Calculated properties

Formula	Space group	System	measured	Functional	CBM depth below vacuum [eV]
wurtzite AlAs	P63mc	(10-10) surface, 6.9 Å film	AlAs (zincblende, F-43m): electron affinity 3.5 eV (298 K)	PBE	3.66